crystal & symmetry & case & functional & average lateral strain [%] \\
\hline
Bi$_2$Cs$_2$O$_5$ & P1 & -2.25% uniaxial strain parallel to [100] & GGA-PBEsol & 1.297 \\
B11 AgTi & - & +0.8% uniaxial strain parallel to [110] & r²SCAN & -0.316 \\
Sr$_3$SSe$_2$ & P$\bar{3}$m1 & +1% uniaxial strain parallel to [1$\bar{1}$00] & HSE & -0.249 \\
Nb$_2$Li$_2$Se$_3$S & P3m1 & -3% uniaxial strain parallel to [11$\bar{2}$0] & HSE & 0.665 \\
AlAuZr & P6$_3$/mmc & +1.5% uniaxial strain parallel to [11$\bar{2}$0] & r²SCAN & -0.543 \\
zircon-type yttrium orthovanadate & - & +0.5% uniaxial strain parallel to [001] & r²SCAN & -0.148 \\
VNi$_2$AgS$_4$ & P$\bar{4}$2m & +1.2% uniaxial strain parallel to [110] & r²SCAN & -0.492 \\
AlBP$_2$ & P3m1 & -1% uniaxial strain parallel to [11$\bar{2}$0] & r²SCAN & 0.165 \\
ZrHfN$_2$O & I4mm & +0.5% uniaxial strain parallel to [110] & r²SCAN & -0.103 \\
Al$_2$In$_2$P$_3$As & P$\bar{4}$m2 & -1.5% uniaxial strain parallel to [110] & HSE & 0.520 \\
Hg$_4$Cd$_2$STe$_5$ & P3m1 & +1.5% uniaxial strain parallel to [1$\bar{1}$00] & r²SCAN & -0.537 \\
B$_4$P$_3$Sb & P3m1 & +0.5% uniaxial strain parallel to [1$\bar{1}$00] & r²SCAN & -0.048 \\